Calculated properties

With r2SCAN ΔSCF on r2SCAN+rVV10 geometries, we obtain for a surface Zn atom (bonded to 4 O; 1.1 Å below the adsorbate-free surface's top heavy atom) beside the adsorbed product of the step AlMe2* → AlMe* + Me* (earlier: AlMe3 monomer dissociates at its bond to Me) on bare wurtzite ZnO(10-10) (coverage 0.75 per nm²) (remark: its lab check passed, but had no case like this; the product may have lower forms) a Zn 2p3/2 core-level shift with respect to the substrate line of 0.39 eV, an initial-state term of ΔE_B(Zn 2p3/2) relative to the substrate line of 0.47 eV and a final-state contribution to the Zn 2p3/2 core-level shift relative to the substrate peak of -0.08 eV.